{"compound": "Ru(0001) with 8.9 F per nm² on its terrace", "system": "etch step *RuOF2 + *F → RuOF3(g) (the Ru is an adatom, and takes F from the terrace), 1.01 nm² cell", "method": "r2SCAN+rVV10", "Bader charge of the reacting F atom at the transition state [e]": -0.63}
{"compound": "fluorinated α-Al2O3(0001), with 10.2 F per nm²", "system": "ligand transfer F* + Al(CH3)3 → CH3* + AlF(CH3)2, which hands CH3 to a top Al atom (originally bonded to 2 O and 2 F), 1.37 nm² cell", "method": "r2SCAN+rVV10", "remark": "the saddle may be that of another motion; the starting site has a lower form", "Bader charge of the reacting F atom at the transition state [e]": -0.93, "Bader charge of the reacting C atom at the transition state [e]": -0.75}
{"compound": "Re(0001) with 1.0 F per nm² on its terrace", "system": "etch step *ReF5 + *F → ReF6(g) (the Re is an adatom, and takes F from the terrace), 1.05 nm² cell", "method": "r2SCAN+rVV10", "Bader charge of the reacting F atom at the transition state [e]": -0.67}
{"compound": "Mo(110) with 8.0 F per nm² on its terrace", "system": "etch step *MoO2F + *F → MoO2F2(g) (the Mo is an adatom, and takes F from the terrace), 1.12 nm² cell", "method": "r2SCAN+rVV10", "remark": "the saddle covers only part of the step; the saddle may be that of another motion", "Bader charge of the reacting F atom at the transition state [e]": -0.67}
{"compound": "surface-fluorinated β-Ga₂O₃(010), 11.6 F nm⁻²", "system": "ligand transfer F* + AlCl(CH3)2 → CH3* + AlFCl(CH3), which hands CH3 to a top Ga atom (originally bonded to 3 F and 2 O), 1.37 nm^2 surface supercell", "method": "r2SCAN+rVV10", "remark": "the saddle covers only a later part of the step; the saddle may be that of another motion; the surface is metastable, as it has a lower form", "Bader charge of the reacting F atom at the transition state [e]": -0.75, "Bader charge of the reacting Al atom at the transition state [e]": 2.50, "Bader charge of the reacting C atom at the transition state [e]": -0.36}
{"compound": "6-coordinate surface site on α-AlF₃(01-12)", "system": "ligand transfer F* + Si(CH3)4 → CH3* + SiF(CH3)3, which hands CH3 to a top Al atom (originally bonded to 6 F), 1.92 nm^2 surface supercell", "method": "r2SCAN+rVV10", "Bader charge of the reacting F atom at the transition state [e]": -0.87, "Bader charge of the reacting Si atom at the transition state [e]": 2.83, "Bader charge of the reacting C atom at the transition state [e]": -0.69}
{"compound": "Nb(110) whose terrace holds 7.3 F atoms per nm²", "system": "etch step *NbF2 + *F → NbF3(g) (the Nb is an adatom, and takes F from the terrace), 1.23 nm^2 surface supercell", "method": "r2SCAN+rVV10", "Bader charge of the reacting F atom at the transition state [e]": -0.79}
{"compound": "TiN(111) surface with 1 ML of F at the lattice positions of the next N layer", "system": "reaction Ru(tmm)(CO)3 → Ru(tmm)(CO)2* + CO (Ru(tmm)(CO)3 = tricarbonyl(trimethylenemethane)ruthenium), simulation cell cross-section 0.93 nm²", "method": "r2SCAN+rVV10", "Bader charge of the reacting F atom at the transition state [e]": -0.81, "Bader charge of the reacting Ru atom at the transition state [e]": 0.82, "Bader charge of the reacting C atom at the transition state [e]": 1.19}
{"compound": "Au(111) whose terrace holds 0.9 F atoms per nm²", "system": "etch step *AuF2 + *F → AuF3(g) (the Au is an adatom, and takes F from the terrace), 1.16 nm^2 surface supercell", "method": "r2SCAN+rVV10", "Bader charge of the reacting F atom at the transition state [e]": -0.62}
{"compound": "5-fold site on the ScF₃(100) surface", "system": "ligand transfer F* + AlCl(CH3)2 → CH3* + AlFCl(CH3), which hands CH3 to a top Sc atom (originally bonded to 5 F), 1.62 nm^2 surface supercell", "method": "r2SCAN+rVV10", "Bader charge of the reacting F atom at the transition state [e]": -0.86, "Bader charge of the reacting Al atom at the transition state [e]": 2.49, "Bader charge of the reacting C atom at the transition state [e]": -0.43}
{"compound": "RuAl(110) with 4.0 F per nm² on its terrace", "system": "etch step *AlF2 + *F → AlF3(g) (the Al is an adatom, and takes F from the terrace), 1.00 nm² cell", "method": "r2SCAN+rVV10", "remark": "r2SCAN+rVV10's magnetism here may be an artefact", "Bader charge of the reacting F atom at the transition state [e]": -0.87}
{"compound": "Ta(110) whose terrace holds 0.8 F atoms per nm²", "system": "etch step *TaOF2 + *F → TaOF3(g) (the Ta is an adatom, and takes F from the terrace), 1.23 nm^2 surface supercell", "method": "r2SCAN+rVV10", "remark": "its electronic state is in doubt", "Bader charge of the reacting F atom at the transition state [e]": -0.77}